Task: estimate the LDA result for the (100) surface of BaCuTeF in P4/nmm (6.5 Å film).
Answer: ionization energy 3.2 eV

Q: What does optB88-vdW give for W3S4Se2 in Cm (remark: doubtful)?
A: The me* is 0.60 m0.

Task: estimate the PET-OMat-S (machine-learned potential) result for the D022 TaAl3 (100) surface in I4/mmm (7.7 Å thin film).
Answer: surface energy 2.0 J/m²

Task: estimate the PBE+D3 result for the Ruddlesden-Popper Ba2PbO4 (001) surface (19.9 Å thin film).
Answer: ionization energy 4.0 eV

Q: What does GGA-PBE give for the NiIrGe (001) surface in P4/nmm (18.3 Å thin film)?
A: The average DOS within approximately ±0.2 eV of the Fermi level is 0.850 states/eV per atom.

Q: What does GGA-PBEsol give for the (11-20) surface of wurtzite InN in P63mc (7.1 Å film)?
A: The ionization energy is 5.4 eV.

Q: What does r²SCAN give for a neutral Vac_V center in MoVS2Se2 in P-6m2 (24 atoms/cell)?
A: The average DOS within approximately ±0.4 eV of the Fermi level is 0.422 states/eV per atom, the net spin magnetization integrated over the cell is 0.024 Bohr magnetons and the maximum local spin moment is 0.007 Bohr magnetons.

Q: What does rev-vdW-DF2 give for the rock-salt LaSe (110) surface in Fm-3m (8.5 Å thin film)?
A: The calculated band-gap energy is 0.0 eV.
Experiment gives bulk LaSe (NaCl type, Fm-3m) a band gap of 0 eV (a metal, no gap).

Q: What does GGA-PBE give for the CuTe2Br (010) surface in P21/c (12.0 Å thin film)?
A: The electron affinity is 5.2 eV.

Task: estimate the GGA-PBE result for the orthorhombic CaZrO3 (100) surface (8.7 Å thin film).
Answer: surface energy 1.2 J/m²

Q: What does GGA-PBEsol give for Zn substituting for Co (6-fold site) in YCo5 in P6/mmm (6.67% Zn)?
A: The average DOS within approximately ±0.4 eV of the Fermi level is 1.333 states/eV per atom, the spin polarization near the Fermi level is -61.53 %, the net spin magnetization integrated over the cell is 17.99 Bohr magnetons and the maximum local spin moment is 1.450 Bohr magnetons.

Task: estimate the r²SCAN result for an Al_Hg center in HgZnSTe in R3m (1 in every 7 substituted).
Answer: a-axis length 4.274 Å, lattice constant c 20.54 Å, average bond length at the dopant site (4 nearest neighbors) 2.391 Å and relative variation of the volume per atom -0.548 %